DFT results

crystal  space group  case  functional  remark  result  measured
CdCa₅O₆  Cm, #8  -  r²SCAN  doubtful  hole effective mass mh* harmonically averaged over directions 2.070 m_0  -
Ti₂GeO₆  C2, #5  -  WC  doubtful  hole effective mass mh* harmonically averaged over directions 2.650 m_0  -
MgO  -  -  r²SCAN+rVV10  doubtful: it includes the strain energy of another functional's geometry  heat of formation -3.02 eV atom⁻¹  formation enthalpy -601 kJ/mol (298 K)
3R-MoSSe  R3m, #160  +3% uniaxial strain along [11-20], other dimensions held  vdW-DF2  -  frequency of the lowest Γ-point optical mode (negative values denote imaginary frequencies) 170.2 cm⁻¹  -